First-principles data

the reaction Hf(NH2)CpCl3* → Hf(HCl)Cp(NH)Cl2* on Hf/N-terminated HfN(100) by harmonic transition-state theory on rev-vdW-DF2 (remark: this method missed its lab check on barriers; an adsorbate's ring lies on the surface, and has nearly left its metal; the path's real top is probably higher; probably too high; only an estimate, as no saddle converged) -> 300 °C reverse rate constant, log10(k/s⁻¹) 5.5
gaseous BMe2Ph, name: dimethyl(phenyl)borane by PBE0-D3(BJ)//ωB97X-D3(BJ) (remark: not checked against measurements) -> vertical IP 9.10 eV, adiabatic ionization potential 8.62 eV
diamond cubic Si, substitutional Ge atom adjacent to a substitutional Se atom, charge +1, spin 1/2, about C3v symmetry, nucleus: Si with 3 Si at 2.34 to 2.35 Å and 1 Se at 2.51 Å, 4.21 Å from the atom with the most spin, mean of 3 alike by DFT-HSE06 (remark: probably depends on the cell's size; the isotropic part lacks core polarization) -> ²⁹Si A-tensor principal component of least magnitude -6.73 MHz, median-magnitude eigenvalue of A(²⁹Si) -6.76 MHz, ²⁹Si HF tensor principal value Aii (largest in magnitude) -39.9 MHz
non-crystalline Ga₂O₃, O atom (neighbours Ga at 1.90 Å (which has 4 O), Ga at 1.94 Å (4 O), Ga at 1.98 Å (5 O); 1.47 Å from the defect) at an O vacancy (charge +2; the missing O was bonded to 4 Ga; nearest metals Ga at 2.1 Å, Ga at 2.1 Å, Ga at 2.3 Å, Ga at 2.4 Å and Ga at 3.1 Å) by HSE06 ΔSCF on r2SCAN geometries (remark: not checked against measurements; a learned potential made the glass; without the cell's charged background, about 0.2 eV higher per unit of positive charge) -> ΔBE(O 1s) relative to the O mean in the defect-free film 0.63 eV
reaction of Ta(CH₃O)₂I₃ with CH₃OH to form Ta(CH₃O)₃I₂ and HI in the gas phase by ωB97X-D3(BJ) -> change in entropy from reactants to products at 298 K and 1 bar -10.2 J/(mol K), zero-point vibrational energy contribution to the heat of reaction -11.7 kJ/mol
a-InGaZnO (In:Ga:Zn = 1:4:1), O atom (neighbours Ga at 1.84 Å (which has 4 O), Ga at 1.86 Å (4 O), Zn at 2.01 Å (4 O); 2.18 Å from the defect) at an O vacancy (charge +2; the missing O was bonded to 2 Ga and 1 Zn; nearest metals Ga at 2.0 Å, Ga at 2.3 Å, Ga at 2.6 Å, Zn at 2.7 Å and In at 3.4 Å), broadening = 1 eV, energy calibrated to expt. ZnO peak by r2SCAN with a full core hole (remark: such values missed their lab check; a learned potential made the glass; includes a lasting rearrangement of the glass) -> O K-edge XANES onset energy at σ = 0.25 Mb 532.49 eV, center of mass of the O K-edge XAS spectrum between 528 and 548 eV 538.82 eV, position of the 1st of 2 absorption peaks at the O K edge 535.1 eV, O K-edge XAS peak position (peak 2 of 2) 538.3 eV
zinc-blende Si₀.₅Ge₀.₅, Ni dopant on a Si site, an ordered alloy, charge +1, spin 1/2, about C3v symmetry, nucleus: Ge with 1 Ni at 2.31 Å and 3 Si at 2.41 Å, 2.31 Å from the atom with the most spin by DFT-HSE06 (remark: sensitive to the k-mesh; rough, as it's sensitive to the k-mesh; the isotropic part lacks core polarization) -> ⁷³Ge principal hyperfine coupling constant of smallest magnitude -62.9 MHz, intermediate-magnitude principal value of the ⁷³Ge hyperfine tensor -62.9 MHz, ⁷³Ge A-tensor eigenvalue of largest magnitude -90.7 MHz
first intermediate in the aqueous cleavage of the Si-Si bond of Si(SiH₃)(OH)₂-SiH₃ (a cluster model of silicon) by F⁻, 4 further explicit waters, etchant at 1 mol/L, associative path; at this point: adduct by B3LYP-D4/C-PCM -> r(Si–Si_leaving) 2.356 Å, new Si–F bond length 1.893 Å, entering group–reaction centre–leaving group bond angle 84 °